Computed values

HSE predicts that Au on Al's site in Al7BN8 (Cm) (an ordered alloy, on the 4b site with 4 N neighbours at a mean 1.90 Å, with the pure elements as reservoirs) (remark: not checked against measurements) has a defect formation energy of the -2 charge state for EF at the valence band edge of 12.22 eV.
HSE predicts that Y on Si's site in beta-Si3N4 (P63/m) (with the pure elements as reservoirs) (remark: a hybrid suits this metal reservoir poorly; not checked against measurements) has a defect formation energy of the -3 charge state for EF at the valence band edge of 15.78 eV.
r2SCAN with HSE06 band edges predicts that the potassium interstitial (K_i) in sphalerite (SZn) (under the most favourable growth conditions for the dopant, Δμ_K = -1.24 eV relative to the elemental phase) (remark: a lower state may be missing; not checked against measurements) has a defect formation energy of the +1 charge state for EF at the valence band edge of 1.79 eV and a formation energy with the Fermi level at midgap of 3.48 eV.
r2SCAN+rVV10 with HSE06 band edges gives a substitutional lanthanum impurity at the aluminum site (LaAl) in ordered AlSb0.75As0.25 (P-43m) (ordered phase of the alloy, optimal growth conditions for incorporation, chemical potentials of -2.54 eV (La) and 0 eV (Al) relative to their elemental references) (remark: not converged with the cell's size; not checked against measurements) a defect formation energy of the +1 charge state for EF at the valence band edge of 2.38 eV, a defect formation energy of the 0 charge state for EF at the valence band edge of 2.43 eV and a formation energy with the Fermi level at midgap of 2.43 eV.
r2SCAN+rVV10 with HSE06 band edges gives the silicon interstitial (Si_i) in ordered Mg0.5Zn0.5Se (P-4m2) (ordered alloy, under the most favorable growth conditions for the defect, Δμ_Si = 0 eV relative to the elemental phase) (remark: a lower state may be missing; the guest may have taken a host atom's site; an unsure finite-size correction; not checked against measurements) a defect formation energy of the +4 charge state for EF at the valence band edge of -0.92 eV.
r2SCAN with HSE06 band edges predicts that the palladium interstitial (Pd_i) in C (Fd-3m) (under the most favourable growth conditions for the dopant, Δμ_Pd = 0 eV relative to the elemental phase) (remark: a lower state may be missing; the defect may not keep this charge in a larger cell; an unsure finite-size correction; not checked against measurements) has a defect formation energy of the +3 charge state for EF at the valence band edge of 20.18 eV.
r2SCAN with HSE06 band edges gives interstitial Si in CuAu-ordered GaAlAs2 (P-4m2) (an ordered alloy, in the growth that favours it most, with chemical potentials relative to the elements of 0 eV for Si) (remark: a lower state may be missing; not checked against measurements) a defect formation energy of the -1 charge state for EF at the valence band edge of 5.73 eV and a defect formation energy of the -2 charge state for EF at the valence band edge of 7.42 eV.
r2SCAN with HSE06 band edges gives a substitutional copper impurity at the zirconium site (CuZr) in ordered Hf0.5Zr0.5O2 (Cmmm) (growth conditions chosen to minimise the dopant's formation energy, chemical potentials of -0.47 eV (Cu) and -9.04 eV (Zr) referenced to the elements) (remark: the host itself is unstable; the chemical potentials are unsure; not checked against measurements) a defect formation energy of the +3 charge state for EF at the valence band edge of 2.36 eV, a defect formation energy of the +2 charge state for EF at the valence band edge of 2.52 eV, a defect formation energy of the +1 charge state for EF at the valence band edge of 3.12 eV, a defect formation energy of the 0 charge state for EF at the valence band edge of 4.08 eV, a defect formation energy of the -1 charge state for EF at the valence band edge of 4.11 eV and a defect formation energy of the -2 charge state for EF at the valence band edge of 6.06 eV.
r2SCAN+rVV10 with HSE06 band edges predicts that the phosphorus interstitial (P_i) in orthorhombic Sb2Se3 (under the most favourable growth conditions for the dopant, Δμ_P = 0 eV relative to the elemental phase) (remark: a lower state may be missing; not checked against measurements) has a defect formation energy of the +3 charge state for EF at the valence band edge of -0.83 eV, a defect formation energy of the +2 charge state for EF at the valence band edge of 0.00 eV, a defect formation energy of the +1 charge state for EF at the valence band edge of 0.64 eV, a defect formation energy of the 0 charge state for EF at the valence band edge of 1.68 eV, a defect formation energy of the -1 charge state for EF at the valence band edge of 2.00 eV and a formation energy with the Fermi level at midgap of 1.28 eV.
r2SCAN with HSE06 band edges gives a substitutional lead impurity at the silicon site (PbSi) in CN4Si2 (Aea2) (μ_Pb − μ_Pb(elemental) = 0 eV, μ_Si − μ_Si(elemental) = -2.98 eV) (remark: the host itself is unstable; the chemical potentials are unsure; not converged with the cell's size; not checked against measurements) a defect formation energy of the 0 charge state for EF at the valence band edge of 3.43 eV, a defect formation energy of the -1 charge state for EF at the valence band edge of 5.85 eV, a defect formation energy of the -2 charge state for EF at the valence band edge of 8.38 eV and a formation energy with the Fermi level at midgap of 2.60 eV.
r2SCAN with HSE06 band edges gives S on O's site in Dy2O3 (Ia-3) (in the growth that favours it most, with chemical potentials relative to the elements of -0.59 eV for S and -2.25 eV for O) (remark: the guest's 4f shell is frozen; not checked against measurements) a defect formation energy of the +2 charge state for EF at the valence band edge of -1.27 eV, a defect formation energy of the 0 charge state for EF at the valence band edge of 2.10 eV and a formation energy with the Fermi level at midgap of 2.10 eV.
r2SCAN+rVV10 with HSE06 band edges gives the silver interstitial (Ag_i) in 1T-HfS2 (P-3m1) (under the most favourable growth conditions for the dopant, Δμ_Ag = 0 eV relative to the elemental phase) (remark: a lower state may be missing; not checked against measurements) a defect formation energy of the +1 charge state for EF at the valence band edge of -0.87 eV and a formation energy with the Fermi level at midgap of 0.05 eV.
HSE gives a substitutional cobalt impurity at the tantalum site (CoTa) in B-O5Ta2 (each chemical potential set to the energy per atom of the pure element) (remark: an unsure finite-size correction; a hybrid suits this metal reservoir poorly; not checked against measurements) a defect formation energy of the +6 charge state for EF at the valence band edge of 3.36 eV.
r2SCAN with HSE06 band edges predicts that Bi on Al's site in Ga3AlP4 (P-43m) (an ordered alloy, in the growth that favours it most, with chemical potentials relative to the elements of 0 eV for Bi and -1.49 eV for Al) (remark: not checked against measurements) has a defect formation energy of the +2 charge state for EF at the valence band edge of 0.41 eV, a defect formation energy of the +1 charge state for EF at the valence band edge of 0.97 eV, a defect formation energy of the 0 charge state for EF at the valence band edge of 2.17 eV, a defect formation energy of the -2 charge state for EF at the valence band edge of 7.41 eV and a formation energy with the Fermi level at midgap of 2.11 eV.
r2SCAN with HSE06 band edges predicts that K on Nb's site in ferroelectric LiNbO3 (R3c) (in the growth that favours it most, with chemical potentials relative to the elements of -2.87 eV for K and -7.72 eV for Nb) (remark: not converged with the cell's size; not checked against measurements) has a defect formation energy of the +4 charge state for EF at the valence band edge of 0.91 eV, a defect formation energy of the +3 charge state for EF at the valence band edge of 2.79 eV, a defect formation energy of the +2 charge state for EF at the valence band edge of 3.74 eV, a defect formation energy of the +1 charge state for EF at the valence band edge of 5.63 eV, a defect formation energy of the 0 charge state for EF at the valence band edge of 7.13 eV and a defect formation energy of the -1 charge state for EF at the valence band edge of 9.27 eV.
r2SCAN with HSE06 band edges gives the chromium interstitial (Cr_i) in ordered PbZr0.5Ti0.5O3 (R3m) (under the most favourable growth conditions for the dopant, Δμ_Cr = -2.4 eV relative to the elemental phase) (remark: a lower state may be missing; not checked against measurements) a defect formation energy of the +1 charge state for EF at the valence band edge of 1.35 eV and a defect formation energy of the 0 charge state for EF at the valence band edge of 5.22 eV.